Computed values

compound	space group	lab value	theory	result
C22H18Cu4I4N4S2	P-1	-	r²SCAN+rVV10	elastic constant C24 1.4 GPa; elastic constant C25 4.3 GPa; elastic constant C26 4.4 GPa; elastic constant C34 9.1 GPa; elastic constant C35 3.3 GPa; elastic constant C36 1.5 GPa
CaNi9Si2	I41/amd	-	DFT-r2SCAN	V/N 12.0 A^3/atom
monoclinic Nb2Pd4Au3	C2/m, No. 12	-	DFT-r2SCAN	free-carrier plasma energy without interband screening 2.57 eV; smallest principal value of unscreened ħω_p 2.12 eV; αs (opaque sample) 43 %; fraction of daylight transmitted by a 10-nm-thick film 18 %; spectral width of the indefinite-permittivity range 0.00 eV; mean interband ε″ (800–2500 nm) 36
rhombohedral GdOF	-	GdOF (phase not stated): refractive index = 1.8 (at 589 nm)	r²SCAN shifted to the HSE06 gap	long-wavelength index of refraction 1.82; high-frequency dielectric constant ε∞ 3.30; refractive index at 589 nm 1.84; optical birefringence (λ → ∞) 0.023; refractive-index anisotropy at 589 nm 0.025; Abbe number (νd) 57
orthorhombic Mg6Pt2Au	Immm, No. 71	-	DFT-r2SCAN	density of electronic states at εF 0.30 per eV per atom
hexagonal La3NiPd2Sn3	P-62m, No. 189	-	DFT-r2SCAN	formation energy from the elements -0.89 eV per atom
Nd2Co15Ga2	R-3m	-	DFT-r2SCAN	formation energy from the elements -0.04 eV per atom
monoclinic YPdZn	C2/m, No. 12	-	DFT-r2SCAN	ρλ along the worst axis 22.1 ×10⁻¹⁶ Ω m²